* GaGeSb (space group P-3m1): optPBE-vdW theoretical energy band gap 0.0 eV
* LaLuS$_3$ (space group Cmcm): DD-RSH-CAM theoretical energy band gap 1.8 eV
* cubic Mg$_2$Ge: HSE06 theoretical energy band gap 0.5 eV [experimental value: band gap = 0.54 eV (antifluorite, 298 K)]
* In2Te (space group C2/m), -4.5% biaxial strain in the (001) plane: HSE06 theoretical energy band gap 0.0 eV
* Fr3CsPt2H4 (space group Amm2): HISS theoretical energy band gap 2.3 eV
* BaSr$_2$Ca$_2$Mg (space group I-4m2): HSE03 theoretical energy band gap 0.0 eV
* Cu$_7$Si (space group Fm-3m), +0.5% [110] uniaxial strain: HSE06 theoretical energy band gap 0.0 eV
* ZrNi$_4$Sn (space group F-43m): PBEsol theoretical energy band gap 0.0 eV
* Fr$_2$AsCl$_5$ (space group I4mm): HSE06 theoretical energy band gap 4.2 eV
* Sr3CoO6 (space group C2/m): PBEsol+SOC theoretical energy band gap 0.0 eV
* Na$_2$Al$_2$OSe$_3$ (space group C2): r2SCAN+D4 theoretical energy band gap 2.9 eV
* KNaSrSn (space group F-43m): PBEsol theoretical energy band gap 0.8 eV
* Cu2CdSnTe4 (space group I-42m): GW (G0W0@HSE06) theoretical energy band gap 0.6 eV
* K$_2$MgH$_3$F (space group Immm), +2% (001) biaxial strain: DD-PBE0 theoretical energy band gap 6.3 eV
* LiAgGa$_2$S$_4$ (space group I-42m), -1.2% (001) biaxial strain: SCAN theoretical energy band gap 1.9 eV
* Hf4CN3 (space group Cmmm), on the lattice of Ti4CN3: r2SCAN+SOC theoretical energy band gap 0.0 eV
* FrCs$_4$HBr$_4$ (space group I4/m): DD-r2SCANH+SOC theoretical energy band gap 5.5 eV
* La$_2$Sc (space group Cmcm): HISS (remark: doubtful: it relaxed to a cell whose proportions differ from the given one's by over 8%) theoretical energy band gap 0.0 eV
* CuZn$_2$GaTe$_4$ (space group I-42m), with the lattice vectors of CuCd$_2$GaTe$_4$: HSE06 theoretical energy band gap 1.2 eV
* MoSi2-type Au2Al (space group I4/mmm), -0.8% uniaxial strain along [110]: HSE06 theoretical energy band gap 0.0 eV [experimental value: unstrained Au2Al (phase not stated): band gap = 0 eV (metallic, no gap)]
* SrAgZnGa (space group R3m): TM theoretical energy band gap 0.0 eV
* Zn$_2$SiS$_4$ (space group Fd-3m): BEEF-vdW theoretical energy band gap 0.7 eV
* ordered Mg$_{0.5}$Cd$_{0.5}$SnPAs (space group P1), +3% [100] uniaxial strain, lateral dimensions fixed: LAK theoretical energy band gap 1.1 eV
* VMo (space group P4/mmm), 3 + 3 superlattice: PBEsol theoretical energy band gap 0.0 eV
* Cs$_2$H$_2$SSe (space group Pm): evGW0@r2SCAN theoretical energy band gap 5.5 eV
* BaSrGa4O8 (space group P-31m), on the lattice of BaSrAl4O8: HSE06 theoretical energy band gap 4.9 eV
* HgGa$_4$As$_4$Se (space group R3m): HSE06 theoretical energy band gap 0.9 eV
* ordered Sc$_{0.25}$Ga$_{0.25}$Al$_{0.5}$N (space group Cmmm), -1% (100) biaxial strain: r2SCAN theoretical energy band gap 2.5 eV
* BeCu$_2$Cl$_4$ (space group I-42m), external pressure of 8 GPa: HSE06 theoretical energy band gap 4.3 eV
* LaCoC$_2$ (space group Amm2): OFR2 theoretical energy band gap 0.0 eV
* GaAl$_2$P$_3$ (space group P3m1): HSE06@PBE theoretical energy band gap 2.3 eV
* TaOs$_3$ (space group Pm-3m): r2SCAN theoretical energy band gap 0.0 eV